DFT results

When the reaction O-H* + MoCl5 → O-MoCl4* + HCl at a full inhibitor layer of aniline (bound by aniline + OH* → C6H6N* + H2O; 2.7 per nm²), less one molecule per cell, on amorphous TiO<sub>2</sub> film surface with an areal OH density of 4.1/nm² (surface cell area 1.46 nm², p = 10 Pa) is calculated with transition-state theory on HSE06-D3(BJ)//r²SCAN+rVV10 (remark: not checked against measurements; from a constrained structure, not a true saddle; one patch of a glass that a learned potential made; the products lie above the transition state; with estimated vibrations), the log10 of the net rate per site in s⁻¹, ignoring competing reactions (250 °C) is 4.1, the log10 of the net rate per site in s⁻¹, ignoring competing reactions (400 °C) is 4.1 and the log10 of the net rate per site in s⁻¹, ignoring competing reactions (550 °C) is 4.0. We ran transition-state theory on r²SCAN+rVV10 on the reaction [C8H10O2Si]H* + RuO4 → [C8H10O2Si]ORuO2(OH)* at a full inhibitor layer of trimethoxy(phenyl)silane (bound by SiPh(OMe)3 + H* → SiC8H11O2* + CH4O; 2.1 per nm²), less one molecule per cell, on amorphous SiO<sub>2</sub> film surface with an areal OH density of 4.1/nm² (surface cell area 1.45 nm², p = 10 Pa) (remark: not checked against measurements; a lower path may exist; one patch of a glass that a learned potential made; the reference layer relaxed to a lower form; the slab has a lower form; with estimated vibrations) and found that its log10 of the net rate per site in s⁻¹, ignoring competing reactions (150 °C) is -5.1, its log10 of the net rate per site in s⁻¹, ignoring competing reactions (250 °C) is -4.1 and its log10 of the net rate per site in s⁻¹, ignoring competing reactions (350 °C) is -3.4. When the reaction Ru(C6H6)(chd) → C12H13Ru* + H* (by C-H scission; Ru(C6H6)(chd) = (benzene)(1,3-cyclohexadiene)ruthenium) at a full inhibitor layer of butanethiol (bound by BuSH → C4H9S* + ½ H2; 5.7 per nm²), less one molecule per cell, on clean Ru(0001) (surface cell area 1.57 nm², p = 10 Pa) is calculated with transition-state theory on optB88-vdW//r²SCAN+rVV10 (remark: not checked against measurements; an unconfirmed saddle; assumes that the H is carried off; with estimated vibrations), the log10 of the net rate per site in s⁻¹, ignoring competing reactions (150 °C) is -10.0, the log10 of the net rate per site in s⁻¹, ignoring competing reactions (250 °C) is -8.3 and the log10 of the net rate per site in s⁻¹, ignoring competing reactions (350 °C) is -7.2. When the reaction [C5H7O2]* + HfI4 → I* + [C5H7O2]HfI3* at a full inhibitor layer of acetylacetone (enol) (bound by Hacac → C5H7O2* + ½ H2; 2.7 per nm²) on clean W(110) (surface cell area 1.48 nm², p = 10 Pa) is calculated with transition-state theory on rev-vdW-DF2//r²SCAN+rVV10 (remark: not checked against measurements; the product can fall back, so it assumes a further step that takes 1 s; with estimated vibrations), the log10 of the net rate per site in s⁻¹, ignoring competing reactions (150 °C) is -15.8, the log10 of the net rate per site in s⁻¹, ignoring competing reactions (250 °C) is -13.8 and the log10 of the net rate per site in s⁻¹, ignoring competing reactions (350 °C) is -13.7. When the reaction [C4H9S]* + Hf(OtBu)4 → OtBu* + [C4H9S]Hf(OtBu)3 (Hf(OtBu)4 = tetrakis(tert-butoxo)hafnium) at a full inhibitor layer of butanethiol (bound by BuSH + OH* → C4H9S* + H2O; 3.3 per nm²), less one molecule per cell, on amorphous HfO2 with 6.7 OH per nm² (1.19 nm² cell, gas at 10 Pa) is calculated with transition-state theory on rev-vdW-DF2//r²SCAN+rVV10 (remark: not checked against measurements; crowded by its periodic images; in the adsorbed product the ligand only bridges to the surface; no saddle was found; one patch of a glass that a learned potential made; the products lie above the transition state; with estimated vibrations), the log10 of the net rate per site in s⁻¹, ignoring competing reactions (150 °C) is -11.5, the log10 of the net rate per site in s⁻¹, ignoring competing reactions (250 °C) is -9.6 and the log10 of the net rate per site in s⁻¹, ignoring competing reactions (350 °C) is -9.0. We ran transition-state theory on HSE06-D3(BJ)//r²SCAN+rVV10 on the reaction O-H* + Mo(PhEt)2 → O-Mo(PhEt)(PhEt·H)* (Mo(PhEt)2 = bis(ethylbenzene)molybdenum) at a full inhibitor layer of acetic acid (bound by AcOH + OH* → C2H3O2* + H2O; 5.4 per nm²) on amorphous Al<sub>2</sub>O<sub>3</sub> film surface with an areal OH density of 7.2/nm² (surface cell area 1.11 nm², p = 10 Pa) (remark: not checked against measurements; a spectator ligand has slipped on or left its metal; an unconfirmed saddle; one patch of a glass that a learned potential made; the product can fall back, so it assumes a further step that takes 1 s; the reference layer relaxed to a lower form; the slab has a lower form; with estimated vibrations) and found that its log10 of the net rate per site in s⁻¹, ignoring competing reactions (150 °C) is -55.7, its log10 of the net rate per site in s⁻¹, ignoring competing reactions (250 °C) is -45.5 and its log10 of the net rate per site in s⁻¹, ignoring competing reactions (350 °C) is -39.5. When the reaction [C4H9S]* + CoCp2 → C5H5* + [C4H9S]Co(C5H5) (CoCp2 = bis(cyclopentadienyl)cobalt) at a full inhibitor layer of butanethiol (bound by BuSH → C4H9S* + ½ H2; 6.1 per nm²), less one molecule per cell, on clean Cu(111) (surface cell area 1.48 nm², p = 10 Pa) is calculated with transition-state theory on optB88-vdW//r²SCAN+rVV10 (remark: not checked against measurements; a lower path may exist; an inhibitor lifts off the surface, over an unknown barrier; an unconfirmed saddle; the separated products may be too high; with estimated vibrations), the log10 of the net rate per site in s⁻¹, ignoring competing reactions (150 °C) is -25.0, the log10 of the net rate per site in s⁻¹, ignoring competing reactions (250 °C) is -20.4 and the log10 of the net rate per site in s⁻¹, ignoring competing reactions (350 °C) is -17.3. When the reaction N-H* + Ru(tmm)(CO)3 → N-Ru(CO)3(tmm·H)* (Ru(tmm)(CO)3 = tricarbonyl(trimethylenemethane)ruthenium) at a full inhibitor layer of butylamine (bound by BuNH2 → C4H11N*; 1.7 per nm²), less one molecule per cell, on a-Si<sub>3</sub>N<sub>4</sub> with an areal density of 4.3 per nm² for NH<sub>2</sub> and 4.3 per nm² for NH (surface cell area 1.16 nm², p = 10 Pa) is calculated with transition-state theory on ωB97M-V//r²SCAN+rVV10 (remark: not checked against measurements; a lower path may exist; from a constrained structure, not a true saddle; its edge-sharing tetrahedra may be unusually reactive; one patch of a glass that a learned potential made; the product can fall back, so it assumes a further step that takes 1 s; the slab has a lower form; the true top may be higher; with estimated vibrations), the log10 of the net rate per site in s⁻¹, ignoring competing reactions (150 °C) is -12.2, the log10 of the net rate per site in s⁻¹, ignoring competing reactions (250 °C) is -12.5 and the log10 of the net rate per site in s⁻¹, ignoring competing reactions (350 °C) is -12.6. We ran transition-state theory on optB88-vdW//r²SCAN+rVV10 on the reaction InMe3 → InMe2* + Me* (InMe3 = trimethylindium) at a full inhibitor layer of butanethiol (bound by BuSH → C4H9S* + ½ H2; 5.9 per nm²) on clean Mo(110) (surface cell area 1.54 nm², p = 10 Pa) (remark: not checked against measurements; a higher saddle may lie on the way; from a constrained structure, not a true saddle; the inhibitors move aside, over an unknown barrier; the product can fall back, so it assumes a further step that takes 1 s; with estimated vibrations) and found that its log10 of the net rate per site in s⁻¹, ignoring competing reactions (150 °C) is -33.0, its log10 of the net rate per site in s⁻¹, ignoring competing reactions (250 °C) is -29.5 and its log10 of the net rate per site in s⁻¹, ignoring competing reactions (350 °C) is -27.1. We ran transition-state theory on optB88-vdW//r²SCAN+rVV10 on the reaction Mo(C6H6)2 → C12H11Mo* + H* (by C-H scission, on the surface's metal atoms) at a full inhibitor layer of bis(dimethylamino)dimethylsilane (bound by SiMe2(NMe2)2 → SiC4H12N* + C2H6N*; 1.1 per nm²) on TiN (100), bare (surface cell area 1.78 nm², p = 10 Pa) (remark: not checked against measurements; a structure isn't fully relaxed; assumes that the H is carried off; from a constrained structure, not a true saddle; its electronic state is in doubt; with estimated vibrations) and found that its log10 of the net rate per site in s⁻¹, ignoring competing reactions (150 °C) is -13.3, its log10 of the net rate per site in s⁻¹, ignoring competing reactions (250 °C) is -10.8 and its log10 of the net rate per site in s⁻¹, ignoring competing reactions (350 °C) is -9.0.